Q: What does DFT-HSE06 give for the neutral point defect Li(i) in tetragonal Zn6CdPbSe8 in P-42m (32-atom cell, chemical potentials of the pure elements) (remark: doubtful: it includes the strain energy of another functional's geometry)?
A: The formation enthalpy is 0.34 eV.